Computed values

Q: What does DD-r2SCANH give for Nb-site Lu in wolframite indium niobate (12.5% Lu-doped)?
A: The calculated gap between filled and empty levels is 2.770 eV, the net spin moment of the cell is 2 μB and the largest spin moment on one atom is 0.846 μB.

Q: What does r2SCAN+rVV10 give for Sc-site Zr (site 2 of 2) in Sc6YLa in P-6m2 (5.56% Zr-doped)?
A: The density of states within about 0.4 eV of the Fermi level is 1.552 states/eV per atom.

Task: estimate the GGA-PBEsol result for Ag3Hf in P4/nmm.
Answer: formation energy -0.04 eV/atom

Q: What does GGA-PBEsol give for I-site Br in a sheet of MnCa2I6 (1/24 substitution)?
A: The electron affinity is 3.99 eV.

Task: estimate the r²SCAN result for Rh5IrV2 in Amm2.
Answer: density 12.46 g/cm³, mean distance to the nearest neighbour 2.644 Å, lattice constant a 4.289 Å, lattice constant b 5.376 Å, lattice constant c 9.348 Å and mean distance from V to its 12 nearest neighbours 2.669 Å

Task: estimate the r²SCAN result for Hg substituting for Ga in LiGaI4 in I-4 (1 in 5).
Answer: net spin moment of the cell 1 μB and largest spin moment on one atom 0.125 μB

Q: What does MACE-MPA-0 (machine-learned potential) give for ordered Ca2Pb3As3O12Br0.5Cl0.5 in P-3?
A: The transverse speed of sound in a polycrystal is 2.151 km/s and the elastic Debye temperature is 283.0 K.

Q: What does GGA-PBEsol give for Ru-site Ni (site 4 of 4) in Co3Ru2 in P3m1 (8.33% Ni-doped)?
A: The density of states within about 0.4 eV of the Fermi level is 1.098 states/eV per atom, the spin polarisation near the Fermi level is -14.94 %, the net spin moment of the cell is 24.47 μB and the largest spin moment on one atom is 1.672 μB.